Simulation summary

an antiparallel bilayer of MgBr2 on GaSe midway between AbbA BaC and AbbA CbA stacking (stacking sequence read from the bottom up, capital letters denote anions, lattice-matched by strain) was studied in DFT-LDA (remark: not checked against measurements), where its energy relative to AbbA BaC stacking equals 10.99 meV per unit cell, its interlayer spacing between the facing atomic planes equals 3.284 Å and its electrostatic potential step (vacuum above minus below) equals 112.0 mV. a bilayer of HfSSe (Se-Hf-S from the bottom) on GaSe midway between AbbA BaC and AbbA CbA stacking (stacking sequence read from the bottom up, capital letters denote anions, lattice-matched by strain) was studied in DFT-LDA (remark: not checked against measurements), where its energy relative to AbbA BaC stacking equals 5.60 meV per unit cell, its interlayer spacing between the facing atomic planes equals 3.142 Å and its electrostatic potential step (vacuum above minus below) equals -18.8 mV.